## one sulfur atom on free-standing monolayer hexagonal BN with a 21.8° tilt boundary made of pentagons and heptagons, with B–B bonds, the relaxed defect's two sides differ, and one is called the upper, where it lands from below
HSE06-D3(BJ) on r2SCAN+rVV10 geometries results
remark: the gap may be that of the cell's other boundary
calculated band gap at Γ for a periodic sheet of 96 atoms: 3.73 eV